{"compound": "NiCeCsS3", "space_group": "Cmcm", "method": "r2SCAN+SOC", "orbital moment per Ni atom (M ∥ a) [μ_B]": 0.049, "m_orb(Ni) for M ∥ c [μ_B]": 0.083}
{"compound": "Ir2Sc3Si4", "space_group": "C2/m", "method": "r2SCAN", "mean Sc Bader volume [Å3]": 10.9, "mean Ir Bader volume [Å3]": 24.2, "mean Si Bader volume [Å3]": 16.8}
{"compound": "RbPmMo2O8", "space_group": "P-3m1", "method": "r2SCAN", "formation energy per atom [eV/atom]": -2.57}
{"compound": "In2Tl3NaBr6", "space_group": "C2/m", "method": "r2SCAN+rVV10", "Na–Br nearest-neighbor distance [angstrom]": 2.95, "Tl–Br nearest-neighbor distance [angstrom]": 3.20, "In–Br nearest-neighbor distance [angstrom]": 3.22}
{"compound": "ZnAg3La", "space_group": "I4mm", "method": "r2SCAN", "interband part of Im ε(ω) at a photon energy of 0.5 eV": 85, "interband part of Im ε(ω) at a photon energy of 0.75 eV": 76, "interband part of Im ε(ω) at a photon energy of 1 eV": 50, "interband part of Im ε(ω) at a photon energy of 1.25 eV": 28, "interband part of Im ε(ω) at a photon energy of 1.5 eV": 14, "interband part of Im ε(ω) at a photon energy of 2 eV": 9.9}
{"compound": "BaZn11", "space_group": "I41/amd", "method": "r2SCAN", "Drude plasma frequency [eV]": 3.93, "r.m.s. Fermi speed [×10⁵ m/s]": 7.35, "bulk resistivity × electron mean free path [×10⁻¹⁶ Ω m²]": 25.4, "ωp,min [eV]": 3.61, "maximum plasma energy ħω_p [eV]": 4.08, "ρλ along the most favorable axis [×10⁻¹⁶ Ω m²]": 23.6}
{"compound": "IrMgP", "space_group": "Pnma", "method": "r2SCAN", "g(EF) [per eV per atom]": 0.26}
{"compound": "NbV2", "space_group": "P63/mmc", "method": "r2SCAN", "mean Nb Bader volume [Å3]": 17.2, "mean V Bader volume [Å3]": 14.0}
{"compound": "Cd3Cs2Te4", "space_group": "Ibam", "method": "r2SCAN+rVV10", "modulus of rigidity (G) [GPa]": 10.3, "modulus of elasticity [GPa]": 26.4, "Poisson coefficient": 0.28, "crystal density [g/cm3]": 5.42, "bulk modulus [GPa]": 20.2, "universal elastic anisotropy index": 0.16, "measured": "Cd3Cs2Te4 (phase not stated): density 5.54 g/cm³"}
{"compound": "Yb5Au3", "space_group": "I4/mcm", "method": "r2SCAN", "interband part of Im ε(ω) at a photon energy of 3 eV": 5.6, "interband part of Im ε(ω) at a photon energy of 5 eV": 3.3}
{"compound": "Sc2Pd4Zn3", "space_group": "C2/m", "method": "r2SCAN", "modulus of rigidity (G) [GPa]": 40.4, "modulus of elasticity [GPa]": 110, "Poisson coefficient": 0.36, "crystal density [g/cm3]": 8.48, "bulk modulus [GPa]": 131, "universal elastic anisotropy index": 1.9}
{"compound": "GaZnZr", "space_group": "P6_3/mmc", "method": "r2SCAN", "g(EF) [per eV per atom]": 0.34}